Computed values

At the r2SCAN ΔSCF level, a F(N)-Be(Ga) pair in GaN (charge -1, atom: Be with 1 F at 1.63 Å and 3 N at 1.75 to 1.82 Å, part of the defect) (remark: such values missed their lab check, which had only other elements; functionals differ on Be's initial-state shifts) shows an initial-state contribution to the Be 1s core-level shift relative to substitutional Be on the Ga site in charge state -1 of 0.15 eV and a final-state screening term in ΔEB(Be 1s) relative to Be_Ga(q = -1) of 0.25 eV.